With HSE06, we obtain for Cr2Se2ICl (Pmm2) a calculated least direct gap of 1.00 eV. With r²SCAN, we obtain for Cs2TiWN4 (I-4) an energy of formation of -1.01 eV/atom. With r²SCAN, we obtain for Cd2ZnGe3O9 (P-3) a net moment of 0.00 μB/atom. Calculations on HfZr3 (P63/mmc) with r²SCAN yield a density of 8.10 g/cm³, a cohesive energy of 5.80 eV/atom and a states at Fermi level of 1.251 per eV per atom. Calculations on CrSI (Pmmn) with r2SCAN+rVV10 (remark: the magnetic order is undecided) yield a largest atomic moment of 2.80 μB, a magnetisation of 0.46 T and a lead of parallel spins over the best other order of 0.0 meV per magnetic atom. With r²SCAN, we obtain for La2MgSi3O10 (P-1) a net moment of 0.00 μB/atom. Calculations on Li4Mg3In4Cl14 (Cmmm) with r2SCAN+rVV10 yield a calculated band gap of 3.61 eV. With rev-vdW-DF2, we obtain for ZrRhBi (F-43m) an energy of formation of -0.71 eV/atom. With HSE06+D3, we obtain for Zr3Po3Cl14 (P2) a calculated least direct gap of 1.93 eV and a density of 4.07 g/cm³. Calculations on KNaZn2P2 (Pmma) with r2SCAN, of the electrons alone yield a refractive index of 2.703 and a birefringence of 0.778. Calculations on K4ZnBeO4 (I222) with HSE06 yield a calculated band gap of 4.32 eV. With HSE06, we obtain for LiCuZrS3 (Cmcm) a calculated band gap of 1.31 eV. With HSE06, we obtain for Ba2BiPaO6 (P21/c) a volume of 17.3 Å³/atom. Calculations on SbAs (Fm-3m) with r2SCAN+rVV10, for the best-conducting or the mean polarisation yield an energy of the lowest plasmon for the best-conducting or the mean polarisation of 5.62 eV. Calculations on Sc2PbTe (P-6m2) with PBEsol, harmonic yield a lowest optical phonon at Γ (negative if imaginary) by PBEsol of 87 cm⁻¹, a highest phonon at Γ without the LO shift by PBEsol of 229 cm⁻¹, a lowest phonon among the waves that double the cell (negative if imaginary) by PBEsol of 52 cm⁻¹, a most imaginary phonon (negative, or 0 if there is none) by PBEsol of 0 cm⁻¹, a top of the phonon spectrum by PBEsol of 229 cm⁻¹ and a mean phonon frequency by PBEsol of 135 cm⁻¹. With r2SCAN, static, by perturbation theory, we obtain for CsSbO2 (Pma2) a powder-averaged static d of 1.31 pm/V and a largest static d for like polarisations of 3.09 pm/V. Calculations on InF3 (Imma) with HSE06 yield a calculated band gap of 6.32 eV. In the lab, InF3 (R-3c) shows a band gap of 8.2 eV. With r2SCAN, averaged at 300 K, we obtain for Sr2TaSbO6 (P21/c) a mean hole mass of 0.45 mₑ. With HSE06, we obtain for Ba2GeSiO6 (Cm) a calculated least direct gap of 5.45 eV. With r²SCAN, we obtain for Th4SbTe3 (Pm-3m) a net moment of 0.00 μB/atom. Calculations on Cs4OCl2 (C2/m) with r2SCAN+rVV10 yield a density of 4.24 g/cm³, an energy above competing phases of 29 meV/atom and a cohesive energy of 3.06 eV/atom. Calculations on LuSeF (Cmcm) with r2SCAN+D4 yield a volume of 20.3 Å³/atom. With vdW-DF-cx, we obtain for InCl (Cmcm) a net moment of 0.00 μB/atom. With r²SCAN, we obtain for LiIr2Ge (Fm-3m) a phonon-limited resistivity at 300 K of 2.9 μΩ cm. Calculations on Sr2ZnO2I2 (C2/m) with HSE06, on the structure from r2SCAN+rVV10, of the electrons alone, at long wavelengths yield a birefringence in HSE06 of 0.081 and a refractive index in HSE06 of 1.984. With HSE06, we obtain for Ba2ZnMoO6 (P4/mmm) a volume of 13.7 Å³/atom. With r²SCAN, we obtain for Li3NbO4 (P-43m) a calculated band gap of 5.89 eV. With r2SCAN+rVV10, we obtain for CaInCl3 (R-3) a density of 2.78 g/cm³, an energy above competing phases of 54 meV/atom and a cohesive energy of 3.79 eV/atom. With r²SCAN, we obtain for RaBaBi (I4/mmm) a volume of 48.1 Å³/atom. With PBEsol, we obtain for LiLaSnSi (Cmcm) a resistivity at 300 K of a square wire 8 nm wide of 34.9 μΩ cm. With r²SCAN, we obtain for KNaCu2F6 (P2/m) a largest atomic moment of 0.74 μB, a magnetisation of 0.00 T and a lead of parallel spins over the best other order of -49 meV per magnetic atom. With PET-MAD, anharmonic (SCPH), static frequency at 300 K (on a structure that the potential relaxed and DFT didn't), we obtain for Li2SnF4 (C2/m) (temperature: 300) a static frequency of the lowest optical mode at Γ at 300 K by SCPH in a learned potential of 56 cm⁻¹.